At the r²SCAN+rVV10 level, orthorhombic YNiGaS4 (yttrium nickel gallium sulfide) in Pnma, no. 62 shows a mean atomic volume of 20.8 A^3/atom.
According to DFT (r2SCAN), orthorhombic Y3CuTe5 (yttrium copper telluride) in Pbam, no. 55 has a mean atomic volume of 34.1 A^3/atom.
At the DFT (r2SCAN) level, monoclinic Y4ZrSi (yttrium zirconium silicide) in C2/m, no. 12 shows a volumetric mass density of 4.69 g/cm^3, an energy relative to the most stable decomposition products of 124 meV atom⁻¹, a cohesive energy of 4.73 eV per atom and a DOS at EF of 0.84 per eV per atom.
At the DFT (r2SCAN) level, the (001) surface plane of orthorhombic ordered Cs0.75Li0.25Ge in Pnma, no. 62 shows a VBM depth below vacuum of 1.82 eV.
According to AFQMC on the volume (with the RPA's size correction), tetragonal InZn2AsN4 in I-42m, no. 121 has an AFQMC equilibrium volume of 12.30 A^3/atom, an auxiliary-field quantum Monte Carlo correction to the volume of -0.1 % and an AFQMC bulk modulus of 170 GPa.
At the DFT (r2SCAN) level, monoclinic GdIn2O4 (gadolinium indium oxide) in P21/m, no. 11 (remark: the magnetic order is undecided) shows a net spin moment of 0.00 μB/atom.
At the DFT (r2SCAN) level, tetragonal Mn2FeS3 (manganese iron sulfide) in P4/nmm, no. 129 shows an E_form of -0.86 eV per atom.
According to r²SCAN+rVV10, trigonal Zn2TiTe4 (zinc titanium telluride) in P3, no. 143 (spin polarisation off) has a mean atomic volume of 30.8 A^3/atom.
At the r²SCAN+rVV10 level, trigonal Mn3N4 (manganese nitride) in P-3m1, no. 164 shows an E_form of -0.31 eV per atom.
According to DFT (r2SCAN), LaYIrO5 in C2/m has an E_form of -2.71 eV per atom.
According to DFT (r2SCAN), the (10-12) surface plane of trigonal intermetallic Mn3Zn2Ga in P-3m1, no. 164 has an electron work function of 4.47 eV.
According to DFT (r2SCAN), tetragonal TaVCrB2 (tantalum vanadium chromium boride) in I4/m, no. 87 has a mean atomic volume of 10.4 A^3/atom.
According to r²SCAN+rVV10, Ru2InSb5 in Pmn21 has a theoretical band gap of 0.00 eV.
According to r²SCAN+U, monoclinic FeMoO4 (iron molybdenum oxide) in P21, no. 4 has an E_form of -1.83 eV per atom. As measured, FeMoO4 (phase not stated) has a formation enthalpy of -257.5 kcal/mol (298 K).
At the r²SCAN+U level, rhombohedral PbNi2HfO6 (lead nickel hafnium oxide) in R3, no. 146 shows a maximum local magnetic moment of 1.68 μB, a net magnetization of 0.00 T and an energy by which FM order is favored over the best competing order of -26 meV per magnetic atom.
According to DFT (r2SCAN), the (100) surface plane of orthorhombic MoScO4F in Pnma, no. 62 has a VBM depth below vacuum of 8.85 eV.
At the DFT (r2SCAN) level, tetragonal intermetallic Co4Zn5 in I4/mmm, no. 139 shows an E_form of 0.02 eV per atom.
According to DFT (r2SCAN), orthorhombic TiV3N4 (titanium vanadium nitride) in Cmmm, no. 65 has a shear modulus μ of 152 GPa and a tensile modulus of 386 GPa.
At the r²SCAN+U level, triclinic NiCo2F8 (nickel cobalt fluoride) in P1, no. 1 shows an E_form of -2.14 eV per atom.
At the hybrid DFT (HSE06) level, CsAgF6 in R-3 shows an E_form of -1.29 eV per atom.
According to DFT (r2SCAN), BaSr7Ti4Tc4O24 in P4/mmm has a bulk modulus of 190 GPa.
At the r²SCAN+rVV10 level, triclinic ZrHPO4F2 in P-1, no. 2 shows a volumetric mass density of 3.58 g/cm^3, an energy relative to the most stable decomposition products of 45 meV atom⁻¹ and a cohesive energy of 5.66 eV per atom.
At the DFT (r2SCAN) level, the (331) surface plane of cubic MnGa3As4 (manganese gallium arsenide) in P-43m, no. 215 shows a surface energy σ of 0.76 J/m².
At the r²SCAN+U level, monoclinic TiIrF5 (titanium iridium fluoride) in C2/m, no. 12 shows a volumetric mass density of 5.53 g/cm^3 and an energy relative to the most stable decomposition products of 75 meV atom⁻¹.
According to DFT (r2SCAN), orthorhombic FeNi3Si2 (iron nickel silicide) in Pmc21, no. 26 has a theoretical band gap of 0.00 eV.
At the r²SCAN+DMFT at 600 K with a fixed double counting level, cubic Sc3Ti12MnC16 (scandium titanium manganese carbide) in Im-3m, no. 229 (double counting: fixed, bands: r2scan, kelvin: 600) shows a DMFT magnetic-ion character of the band-edge states (lesser of the two edge values, 0 if there is no gap or a broad band defines it) of 0.00 %.
According to DFT (r2SCAN), Nb5B2N2 in Cmmm has a shear modulus μ of 119.4 GPa and a tensile modulus of 313 GPa.
According to DFT (r2SCAN), orthorhombic intermetallic TaFeAl2 in Pnma, no. 62 has a volumetric mass density of 8.41 g/cm^3, an energy relative to the most stable decomposition products of 8 meV atom⁻¹, a cohesive energy of 5.28 eV per atom and a DOS at EF of 0.39 per eV per atom.
According to r²SCAN+U, triclinic MgFeGeVO6 in P1, no. 1 has an E_form of -2.24 eV per atom.
According to DFT (r2SCAN), orthorhombic MnCoAs (manganese cobalt arsenide) in Pnma, no. 62 has a volumetric mass density of 7.87 g/cm^3, an energy relative to the most stable decomposition products of 37 meV atom⁻¹, a cohesive energy of 3.90 eV per atom and a DOS at EF of 0.25 per eV per atom.
According to DFT (r2SCAN), monoclinic KGd2Cl4 (potassium gadolinium chloride) in C2/m, no. 12 has a mean atomic volume of 27.0 A^3/atom.
At the diffusion Monte Carlo on cohesion (with LDA's fixed nodes, against r²SCAN) level, low quartz (SiO2) shows a ΔE_coh (DMC − DFT) of 0.03 eV per atom.